DFT results

* As4O7S (P-1), at 1.5 GPa: r2SCAN+D3(BJ) volume per atom 14.9 Å³/atom
* purple plague (Al2Au), +2% uniaxial strain along [110]: DFT (LDA) calculated VBM–CBM gap 0.00 eV; vs expt.: unstrained Al2Au (Fm-3m): band gap = 0 eV (a metal, no gap)
* VNiSi (vanadium nickel silicide) (P6_3/mmc): DFT-r2SCAN volume per atom 11.8 Å³/atom
* Cs2AgPbBr5Cl (I4mm): HSE03 volume per atom 35.5 Å³/atom
* C30H36Br2N2O4 (P-1), at 0.5 GPa: r2SCAN+D3(BJ) electron band mass 3.65 m_0
* NpH3 (neptunium hydride) (P-3m1), +2.4% biaxial strain in the (0001) plane: AM05+SOC electronic density of states near the Fermi level (within about 0.4 eV) 1.098 states/eV per atom, maximum spin magnetic moment on a single atom 3.125 Bohr magnetons, max. abs. orbital moment on a single atom 3.179 Bohr magnetons
* Au2Cu2SnBi intermetallic (Cmcm): PBEsol+D3(BJ) electronic density of states near the Fermi level (within about 0.4 eV) 0.349 states/eV per atom
* RhCu7 (P-6m2): DFT-r2SCAN volume per atom 13.0 Å³/atom
* AgCuS4Sb2 (Pmn2_1): DFT-PBEsol calculated minimum vertical band gap 1.016 eV
* Co2NiAl intermetallic (Fm-3m), -0.8% uniaxial strain along [111]: DFT-PBEsol volume per atom 10.8 Å³/atom
* Cs2RbScF6 (cesium rubidium scandium fluoride) (Fm-3m): DFT-PBEsol Voigt–Reuss–Hill shear modulus 12.72 GPa, VRH-averaged elastic modulus E 33.94 GPa, elastic stiffness constant C11 73.36 GPa, elastic stiffness constant C12 14.54 GPa, elastic stiffness constant C44 6.68 GPa
* GeNi2O4 (Fd-3m): PBEsol+DMFT largest long-lived d-shell local moment in the paramagnetic state 1.871 Bohr magnetons, largest equal-time local magnetic moment of any d shell 1.906 Bohr magnetons
* ordered LaCd0.5Zn0.5PO (P-4m2): DFT-PBEsol K_0 78 GPa
* Ti3VN4 (titanium vanadium nitride) (Cmmm), -2.25% biaxial strain in the (001) plane: rMS-RPBEl electronic density of states near the Fermi level (within about 0.2 eV) 0.457 states/eV per atom, strain energy 19.41 meV per atom, mean biaxial stress (tension positive) -14.30 GPa
* Ca2Fe2Cu intermetallic (Immm): SevenNet-l3i5 (machine-learned potential) (remark: not the ground state; doubtful: it relaxed to a cell whose proportions differ from the given one's by over 8%) volume per atom 20.6 Å³/atom
* C18H10Cl2O2S2 (P-1), -1.2% uniaxial strain along [100]: r2SCAN+D3(BJ) longest center-to-vertex distance in the H coordination polyhedron 1.091 angstrom